Simulation summary

r2SCAN predicts that Hf2Ir3In2 (space group R-3m) has a nearest-neighbour bond length d(Hf–Ir) of 2.71 Å and a nearest-neighbour bond length d(Ir–In) of 2.78 Å.
r2SCAN predicts that Ho7Rh3 (space group P63mc) has an electric field gradient (EFG) V<sub>zz</sub> at rhodium nuclei of 8.38 ×10²¹ V/m² and a η<sub>Q</sub>(Rh) of 0.27.
r2SCAN predicts that Na6BaO4 (space group P42/nmc) has an energy separation ΔE to the next valence band of 0.00 eV.
r2SCAN gives the Mn-Au-Bi compound MnAu<sub>4</sub>Bi (space group P4/mmm, no. 123) a shortest Au–Au distance of 2.78 Å, a nearest-neighbour bond length d(Mn–Au) of 2.83 Å and a nearest-neighbour bond length d(Au–Bi) of 3.12 Å.